{"formula": "HfZrO4", "sg": "Pc", "case": "Rh on Hf's site, polar orthorhombic phase, Hf and Zr in alternate (001) planes, charge -2, spin 1/2, about C1 symmetry, nucleus: O with 1 Hf at 2.03 Å and 2 Zr at 2.03 to 2.12 Å, 2.83 Å from the atom with the most spin", "xc": "HSE06", "¹⁷O HFC principal value Aii (lowest in magnitude) [MHz]": -9.03, "principal component of A(¹⁷O) with the second-largest magnitude [MHz]": -9.08, "oxygen-17 hyperfine interaction tensor eigenvalue farthest from zero [MHz]": -13.9, "core spin-polarisation contribution to A_iso(¹⁷O) [MHz]": 0.86}
{"formula": "tetragonal STO", "case": "Mo_{Ti}, charge +1, spin 1/2, about C1 symmetry, nucleus: O with 1 Mo at 1.94 Å, 1 Ti at 2.02 Å and 2 Sr at 2.72 to 2.76 Å, 1.94 Å from the atom with the most spin", "xc": "HSE06", "remark": "some of the distortion may be the host's own", "¹⁷O HFC principal value Aii (lowest in magnitude) [MHz]": 7.26, "principal component of A(¹⁷O) with the second-largest magnitude [MHz]": 9.39, "oxygen-17 hyperfine interaction tensor eigenvalue farthest from zero [MHz]": -19.4, "core spin-polarisation contribution to A_iso(¹⁷O) [MHz]": 6.00}
{"formula": "alpha-aluminum oxide", "sg": "R-3c", "case": "C_{O}–Cuᵢ complex, charge 0, spin 1/2, about C1 symmetry, nucleus: O with 4 Al at 1.88 to 2.14 Å and 1 Cu at 2.10 Å, 2.1 Å from the atom with the most spin", "xc": "HSE06", "¹⁷O HFC principal value Aii (lowest in magnitude) [MHz]": -10.4, "principal component of A(¹⁷O) with the second-largest magnitude [MHz]": -10.6, "oxygen-17 hyperfine interaction tensor eigenvalue farthest from zero [MHz]": -27.1, "core spin-polarisation contribution to A_iso(¹⁷O) [MHz]": 4.04}
{"formula": "monoclinic hafnia", "sg": "P21/c, No. 14", "case": "Hf-site Tc, charge -1, spin 1, about C1 symmetry, nucleus: O with 3 Hf at 2.08 to 2.13 Å, 2.66 Å from the atom with the most spin", "xc": "HSE06", "¹⁷O HFC principal value Aii (lowest in magnitude) [MHz]": -11.2, "principal component of A(¹⁷O) with the second-largest magnitude [MHz]": -11.7, "oxygen-17 hyperfine interaction tensor eigenvalue farthest from zero [MHz]": -20.4, "core spin-polarisation contribution to A_iso(¹⁷O) [MHz]": 2.17}
{"formula": "rutile tin dioxide", "sg": "P4₂/mnm", "case": "Mn_{Sn}, charge 0, spin 3/2, about D2h symmetry, nucleus: O with 3 Sn at 2.06 to 2.08 Å, 4.62 Å from the atom with the most spin, mean of 2 alike", "xc": "HSE06", "¹⁷O HFC principal value Aii (lowest in magnitude) [MHz]": 0.05, "principal component of A(¹⁷O) with the second-largest magnitude [MHz]": -0.05, "oxygen-17 hyperfine interaction tensor eigenvalue farthest from zero [MHz]": 0.81, "core spin-polarisation contribution to A_iso(¹⁷O) [MHz]": -0.25}
{"formula": "rutile GeO2", "sg": "P42/mnm", "case": "Tc on Ge's site, charge +1, spin 1, about C2h symmetry, nucleus: O with 1 Tc at 1.91 Å and 2 Ge at 1.91 to 1.95 Å, 1.91 Å from the atom with the most spin, mean of 2 alike", "xc": "HSE06", "remark": "the ground state is unsure", "¹⁷O HFC principal value Aii (lowest in magnitude) [MHz]": -0.78, "principal component of A(¹⁷O) with the second-largest magnitude [MHz]": -2.13, "oxygen-17 hyperfine interaction tensor eigenvalue farthest from zero [MHz]": 4.26, "core spin-polarisation contribution to A_iso(¹⁷O) [MHz]": 1.70}
{"formula": "alpha-quartz silica", "case": "Zr_{Si}–Naᵢ complex, charge 0, spin 1/2, about C1 symmetry, nucleus: O with 1 Si at 1.59 Å, 1 Zr at 2.06 Å and 1 Na at 2.25 Å, 2.06 Å from the atom with the most spin", "xc": "HSE06", "remark": "this charge is never the stable one", "¹⁷O HFC principal value Aii (lowest in magnitude) [MHz]": 0.66, "principal component of A(¹⁷O) with the second-largest magnitude [MHz]": 1.57, "oxygen-17 hyperfine interaction tensor eigenvalue farthest from zero [MHz]": -9.56, "core spin-polarisation contribution to A_iso(¹⁷O) [MHz]": 1.89}
{"formula": "monoclinic zirconium dioxide", "case": "Ca_{Zr}–Va_{O} complex, charge +1, spin 1/2, on the O site with 3 Zr at a mean 2.09 Å, about C1 symmetry, nucleus: O with 2 Zr at 1.98 to 2.08 Å and 1 Ca at 2.27 Å, 2.83 Å from the atom with the most spin", "xc": "HSE06", "remark": "this charge is never the stable one", "¹⁷O HFC principal value Aii (lowest in magnitude) [MHz]": -0.27, "principal component of A(¹⁷O) with the second-largest magnitude [MHz]": -0.53, "oxygen-17 hyperfine interaction tensor eigenvalue farthest from zero [MHz]": -16.7, "core spin-polarisation contribution to A_iso(¹⁷O) [MHz]": 4.44}
{"formula": "zirconium silicate", "sg": "I4₁/amd", "case": "La_{Zr}–N_{O} complex, charge 0, spin 1, about Cs symmetry, nucleus: O with 1 Si at 1.61 Å, 1 Zr at 2.16 Å and 1 La at 2.34 Å, 2.76 Å from the atom with the most spin", "xc": "HSE06", "remark": "the ground state is unsure", "¹⁷O HFC principal value Aii (lowest in magnitude) [MHz]": 0.03, "principal component of A(¹⁷O) with the second-largest magnitude [MHz]": -0.15, "oxygen-17 hyperfine interaction tensor eigenvalue farthest from zero [MHz]": -3.25, "core spin-polarisation contribution to A_iso(¹⁷O) [MHz]": 0.92}
{"formula": "sinoite (disilicon dinitride oxide)", "case": "N_{O}–O_{N} complex, charge -1, spin 1/2, about C1 symmetry, nucleus: O with 2 Si at 1.62 to 1.67 Å, part of the defect, 2.87 Å from the atom with the most spin", "xc": "HSE06", "remark": "this charge is never the stable one", "¹⁷O HFC principal value Aii (lowest in magnitude) [MHz]": -0.07, "principal component of A(¹⁷O) with the second-largest magnitude [MHz]": 0.41, "oxygen-17 hyperfine interaction tensor eigenvalue farthest from zero [MHz]": 0.41, "core spin-polarisation contribution to A_iso(¹⁷O) [MHz]": -0.03}
{"formula": "cubic yttria", "case": "Zr_{Y}–Va_{O} complex, charge 0, spin 1/2, on the Y site with 6 O at a mean 2.28 Å, about C1 symmetry, nucleus: O with 1 Zr at 2.09 Å and 3 Y at 2.28 to 2.34 Å, 2.09 Å from the atom with the most spin", "xc": "HSE06", "¹⁷O HFC principal value Aii (lowest in magnitude) [MHz]": 0.96, "principal component of A(¹⁷O) with the second-largest magnitude [MHz]": 1.14, "oxygen-17 hyperfine interaction tensor eigenvalue farthest from zero [MHz]": -10.9, "core spin-polarisation contribution to A_iso(¹⁷O) [MHz]": 2.40}
{"formula": "rock-salt magnesium oxide", "case": "Na_{Mg}–Ti_{Mg} complex, charge 0, spin 1/2, about Cs symmetry, nucleus: O with 1 Ti at 1.98 Å, 4 Mg at 2.04 to 2.22 Å and 1 Na at 2.24 Å, 1.98 Å from the atom with the most spin", "xc": "HSE06", "¹⁷O HFC principal value Aii (lowest in magnitude) [MHz]": 2.07, "principal component of A(¹⁷O) with the second-largest magnitude [MHz]": 2.34, "oxygen-17 hyperfine interaction tensor eigenvalue farthest from zero [MHz]": 3.74, "core spin-polarisation contribution to A_iso(¹⁷O) [MHz]": -1.63}
{"formula": "zircon-type hafnium silicate", "case": "La_{Hf}–P_{Si} complex, charge -1, spin 1/2, about C1 symmetry, nucleus: O with 1 P at 1.68 Å and 2 Hf at 2.11 to 2.18 Å, 1.68 Å from the atom with the most spin", "xc": "HSE06", "remark": "this charge is never the stable one", "¹⁷O HFC principal value Aii (lowest in magnitude) [MHz]": -103, "principal component of A(¹⁷O) with the second-largest magnitude [MHz]": -105, "oxygen-17 hyperfine interaction tensor eigenvalue farthest from zero [MHz]": -179, "core spin-polarisation contribution to A_iso(¹⁷O) [MHz]": 18.8}
{"formula": "wurtzite ZnO", "sg": "P63mc", "case": "Ir on Zn's site, charge +2, spin 1/2, about Cs symmetry, nucleus: O with 1 Ir at 1.92 Å and 3 Zn at 2.03 to 2.11 Å, 1.92 Å from the atom with the most spin", "xc": "HSE06", "remark": "sensitive to the k-mesh", "¹⁷O HFC principal value Aii (lowest in magnitude) [MHz]": -6.35, "principal component of A(¹⁷O) with the second-largest magnitude [MHz]": -9.75, "oxygen-17 hyperfine interaction tensor eigenvalue farthest from zero [MHz]": -57.4, "core spin-polarisation contribution to A_iso(¹⁷O) [MHz]": 11.2}
{"formula": "beta-gallium(III) oxide", "sg": "C2/m", "case": "Mg_{Ga}–Sn_{Ga} complex, charge +1, spin 1/2, on the Ga site with 6 O at a mean 2.00 Å and the Ga site with 6 O at a mean 2.00 Å, about C1 symmetry, nucleus: O with 2 Ga at 1.81 to 1.82 Å and 1 Mg at 1.98 Å, 2.89 Å from the atom with the most spin", "xc": "HSE06", "¹⁷O HFC principal value Aii (lowest in magnitude) [MHz]": 0.00, "principal component of A(¹⁷O) with the second-largest magnitude [MHz]": 0.16, "oxygen-17 hyperfine interaction tensor eigenvalue farthest from zero [MHz]": -15.1, "core spin-polarisation contribution to A_iso(¹⁷O) [MHz]": 4.01}